Computed values

Within HSE06, the ordered ZnS$_{0.5}$Se$_{0.5}$ (11-20) surface in P3m1 (film 5.9 angstroms in thickness) is found to have a theoretical direct band gap of 3.530 eV.
Within PBE, the sphalerite-type CdSe (1 1 0) surface (film 11.0 angstroms in thickness) is found to have a theoretical direct band gap of 1.208 eV. When bulk CdSe (sphalerite, F-43m) is measured, the band gap is 1.7 eV (300 K, direct).
Within HSE06, the (11-20) surface of wurtzite SiGe in P63mc (11.9 Å film, hydrogen-capped) is found to have a theoretical direct band gap of 2.151 eV.
The (11-20) surface of CdHgTe2 in R3m (9.4 Å film) was studied in revTPSS, where its theoretical direct band gap equals 1.100 eV.